Ba₆AuN₃ in No. 11 | r2SCAN+rVV10 | resistivity times mean free path along worst axis: 300 ×10⁻¹⁶ Ω m² | spin polarisation of current: 14 %
Mg₃PtBi in No. 11 | r²SCAN | resistivity times mean free path along worst axis: 64.3 ×10⁻¹⁶ Ω m²
Ti4Co3Ni in R-3m | r²SCAN | resistivity times mean free path along worst axis: 14.8 ×10⁻¹⁶ Ω m² | spin polarisation of current: 59 %
Cu₅AuZn₄ in No. 123 | r²SCAN | resistivity times mean free path along worst axis: 10.2 ×10⁻¹⁶ Ω m²
W2Ga5 in P4/mbm | r²SCAN | resistivity times mean free path along worst axis: 21.2 ×10⁻¹⁶ Ω m²
Ag₆ZnAl₂ in No. 15 | r²SCAN | resistivity times mean free path along worst axis: 13.3 ×10⁻¹⁶ Ω m²
Co₃Ni in No. 65 | r²SCAN | resistivity times mean free path along worst axis: 7.59 ×10⁻¹⁶ Ω m² | spin polarisation of current: 55 %
LaRhIrAl₅ in No. 44 | r²SCAN | resistivity times mean free path along worst axis: 23.1 ×10⁻¹⁶ Ω m²
La₃BiTe₂ in No. 164 | r2SCAN+rVV10 | resistivity times mean free path along worst axis: 26.4 ×10⁻¹⁶ Ω m²
HfTiRu in No. 38 | r²SCAN | resistivity times mean free path along worst axis: 19.3 ×10⁻¹⁶ Ω m²
Ru₃AlGe₂ in No. 123 | r²SCAN | resistivity times mean free path along worst axis: 14.9 ×10⁻¹⁶ Ω m²
Ti₃N₂ in No. 167 | r²SCAN | resistivity times mean free path along worst axis: 22.6 ×10⁻¹⁶ Ω m²
ordered AuGa₁.₅Al₀.₅ in No. 115 | r²SCAN | resistivity times mean free path along worst axis: 11.9 ×10⁻¹⁶ Ω m²
LiSr3PtO6 in R-3c | r²SCAN | resistivity times mean free path along worst axis: 66.2 ×10⁻¹⁶ Ω m² | spin polarisation of current: -99 %
La₂NiIr₄Ga₃ in No. 115 | r²SCAN | resistivity times mean free path along worst axis: 52.6 ×10⁻¹⁶ Ω m² | spin polarisation of current: 15 %
Nb₄Re in No. 166 | r²SCAN | resistivity times mean free path along worst axis: 9.94 ×10⁻¹⁶ Ω m²